{"compound": "Y5Ni3", "space_group": "P63/mcm, #193", "method": "r²SCAN", "interstitial electron count per f.u.": 0.21}
{"compound": "LiTa3B8", "space_group": "P6/mmm, #191", "method": "r²SCAN", "average net Bader charge per Li atom [e]": 0.88, "average net Bader charge per Ta atom [e]": 1.56, "average net Bader charge per B atom [e]": -0.70}
{"compound": "Ag5InSn2", "space_group": "I4/mmm, #139", "method": "r²SCAN", "zz component of the In electric-field-gradient tensor in its principal axis system [×10²¹ V/m²]": -0.98, "In quadrupolar asymmetry parameter η_Q": 0.00, "absolute value of eQV_zz/h at the indium nucleus [MHz]": 18.3, "highest nuclear quadrupole resonance frequency of indium [MHz]": 3.05, "zz component of the Sn electric-field-gradient tensor in its principal axis system [×10²¹ V/m²]": -1.54, "Sn quadrupolar asymmetry parameter η_Q": 0.94}
{"compound": "Ba2CaAl2Sb4", "space_group": "C2/m", "method": "r²SCAN+rVV10", "theoretical spin-orbit-corrected direct band-gap energy [eV]": 0.14}
{"compound": "C20H14ClFeNO2", "space_group": "P-1", "method": "r²SCAN+rVV10", "2p orbital population per C atom (occupied states)": 2.7, "normalized first moment of the occupied C 2p projected density of states about the VBM [eV]": -5.47, "2p orbital population per O atom (occupied states)": 4.6, "normalized first moment of the occupied O 2p projected density of states about the VBM [eV]": -4.42, "3p orbital population per Cl atom (occupied states)": 5.1, "normalized first moment of the occupied Cl 3p projected density of states about the VBM [eV]": -3.98}
{"compound": "Ca2NiPd3As4", "space_group": "P-4m2, #115", "method": "r²SCAN", "imaginary part of the interband dielectric function at 3 eV": 7.2, "imaginary part of the interband dielectric function at 5 eV": 7.3}
{"compound": "MgNi2In", "space_group": "P63/mmc", "method": "r²SCAN", "reflectance at 450 nm [%]": 47, "reflectance at 550 nm [%]": 45, "reflectance at 633 nm [%]": 54, "reflectance at 650 nm [%]": 56}
{"compound": "SrV3O9", "space_group": "C2221, #20", "method": "r²SCAN", "rate of change of the band gap with pressure [meV/GPa]": -1.5, "theoretical ∂E_g/∂(ln V) [eV]": 0.04, "theoretical direct band gap deformation potential ∂E_g,dir/∂ln V [eV]": 0.01, "relative change in magnetic moment per unit volumetric strain, (dM/M)/(dV/V)": 0.21, "bulk modulus −V(∂P/∂V) [GPa]": 27.0}
{"compound": "LiAuIn2Se4", "space_group": "I-42m, #121", "method": "HSE", "theoretical lowest direct bandgap [eV]": 1.14, "theoretical band gap including spin-orbit coupling [eV]": 1.06, "theoretical spin-orbit-corrected direct band-gap energy [eV]": 1.06}
{"compound": "MgPdF6", "space_group": "P-31c", "method": "r²SCAN", "n-type DOS effective mass [mₑ]": 11, "effective density of states for electrons at T = 300 K [per cm³]": 8.7e+20, "ΔE to next CB [eV]": 0.00, "hole eff. mass [mₑ]": 4.9, "hole DOS effective mass [mₑ]": 13, "effective DOS N_v (T = 300 K) [per cm³]": 1.2e+21}
{"compound": "Ag2CuCl6", "space_group": "P21/c, #14", "method": "r²SCAN+U+rVV10", "d_NN(Cu–Cl) [Å]": 2.27, "d_NN(Ag–Cl) [Å]": 2.41}
{"compound": "MnRh4CuGa2", "space_group": "P4/mmm", "method": "r²SCAN", "d_NN(Rh–Cu) [Å]": 2.58, "d_NN(Rh–Ga) [Å]": 2.58, "d_NN(Mn–Rh) [Å]": 2.60}